Calculated properties

We ran r²SCAN with HSE06 band edges on a Mn-on-Dy substitution in orthorhombic Dy2OS2 (Pnma, #62) (4c site (0.16, 0.25, 0.76), most favorable growth conditions for this defect) and found that its defect formation energy ΔHD,q (q = +1, EF = EV) is -0.04 eV and its defect formation energy ΔHD,q (q = 0, EF = EV) is 0.91 eV.

We ran r²SCAN with HSE06 band edges on Sn on Bi's site in BiBO3 (P21/c) (in the growth that favours it most) and found that its defect formation energy ΔHD,q (q = +1, EF = EV) is -0.62 eV.

We ran r²SCAN with HSE06 band edges on Si on B's site in Ba2Mg(BO3)2 (R-3m) (in the growth that favours it most) and found that its defect formation energy ΔHD,q (q = +1, EF = EV) is -1.05 eV.

When Mg on In's site in Cu2InGaO4 (P-3m1) (in the growth that favours it most) is calculated with r²SCAN with HSE06 band edges (remark: further charges may be stable), the defect formation energy ΔHD,q (q = 0, EF = EV) is 0.36 eV and the defect formation energy ΔHD,q (q = -1, EF = EV) is 0.87 eV.

We ran r²SCAN with HSE06 band edges on Al on Hf's site in HfTiO4 (I41/a) (in the growth that favours it most) and found that its defect formation energy ΔHD,q (q = 0, EF = EV) is 2.63 eV and its defect formation energy ΔHD,q (q = -1, EF = EV) is 3.46 eV.

We ran r²SCAN with HSE06 band edges on a Mg-on-In substitution in monoclinic Sr2InTaO6 (P2_1/c, #14) (growth conditions giving the lowest defect formation energy) and found that its defect formation energy ΔHD,q (q = 0, EF = EV) is 1.30 eV.

When a Nb-on-Ti substitution in tetragonal magnesium orthotitanate (growth conditions giving the lowest defect formation energy) is calculated with r²SCAN with HSE06 band edges, the defect formation energy ΔHD,q (q = +1, EF = EV) is -3.69 eV and the defect formation energy ΔHD,q (q = 0, EF = EV) is 0.73 eV.

When a Fe-on-Mg substitution in inverse spinel magnesium gallate (Imma, #74) (growth conditions giving the lowest defect formation energy) is calculated with r²SCAN with HSE06 band edges, the defect formation energy ΔHD,q (q = 0, EF = EV) is 0.44 eV.

When Nb on Ti's site in tetragonal PbTiO3 (P4mm) (in the growth that favours it most) is calculated with r²SCAN with HSE06 band edges (remark: further charges may be stable), the defect formation energy ΔHD,q (q = +1, EF = EV) is -1.79 eV and the defect formation energy ΔHD,q (q = 0, EF = EV) is 1.14 eV.

When Cr on Nb's site in R-Nb2O5 (C2/m) (in the growth that favours it most) is calculated with r²SCAN with HSE06 band edges, the defect formation energy ΔHD,q (q = +1, EF = EV) is 0.47 eV, the defect formation energy ΔHD,q (q = 0, EF = EV) is 1.61 eV, the defect formation energy ΔHD,q (q = -1, EF = EV) is 3.90 eV and the defect formation energy ΔHD,q (q = -2, EF = EV) is 6.51 eV.

When a native O interstitial in cuspidine (Ca4Si2O7F2) (growth conditions giving the lowest defect formation energy) is calculated with r²SCAN with HSE06 band edges, the defect formation energy ΔHD,q (q = +2, EF = EV) is 0.80 eV.

We ran r²SCAN with HSE06 band edges on a C-on-Dy substitution in C-type dysprosium(III) oxide (Wyckoff 24d, x = 0.28, y = 0, z = 0.25, optimal growth conditions for forming this defect) (remark: further charges may be stable) and found that its defect formation energy ΔHD,q (q = +1, EF = EV) is 0.58 eV.